wurtzite GaN with 16.7% Mg and 8.33% Ta on the cation sublattice, zero pressure, one Ga₃₆Mg₈Ta₄N₄₈ SQS
functional: HSE06 on r2SCAN+rVV10 geometries
remark: this method missed its lab check
computed band gap (counting any defect levels): 3.0 eV

free-standing HfO₂ slab (parent phase: polar orthorhombic Pca21, orientation: (111), cation layers: 10), 4 adsorbed H₂O per face in a 45 Å² cell, negative face given 1 H⁺ taken from the positive face, polar direction c
functional: one-shot HSE06 on r2SCAN+rVV10 orbitals and geometries
remark: not checked against measurements; some molecules are loosely bound and turn easily; sensitive to the arrangement of H; the k-mesh can miss a band edge
electron affinity (from the bulk band edge, polarization's positive face): 0.92 eV
electron affinity (from the bulk band edge, polarization's negative face): -0.40 eV